Calculated properties

According to HSE06 on r²SCAN geometries, a Zn atom (bonded to 5 O; 3.02 Å from the defect) at interstitial H (charge -1; as a hydroxyl; nearest metals Zn at 2.5 Å, Zn at 2.6 Å, Zn at 2.6 Å, In at 2.7 Å and In at 2.7 Å) in amorphous In-Zn oxide (In:Zn = 1:2) (remark: such values missed their lab check; a learned potential made the glass; it may ionize in a larger cell; metals trap two of the electrons, and in HSE06 such forms are almost never as stable as charge +1; includes a lasting rearrangement of the glass) has an electric quadrupole interaction constant C_Q(⁶⁷Zn) of 12.1 MHz.